{"compound": "Heusler YAu2In", "space_group": "Fm-3m", "method": "r²SCAN", "net spin moment [μB per atom]": 0.0}
{"compound": "tetragonal Al12Ni18RbTe2", "space_group": "P4/mmm, No. 123", "method": "r²SCAN", "net spin moment [μB per atom]": 0.0}
{"compound": "tetragonal lithium borocarbide (LiBC)", "space_group": "I4/mcm, No. 140", "method": "r²SCAN+rVV10", "net spin moment [μB per atom]": 0.0}
{"compound": "tetragonal Pt7Te", "space_group": "I4/mmm, No. 139", "method": "r²SCAN+rVV10", "net spin moment [μB per atom]": 0.0}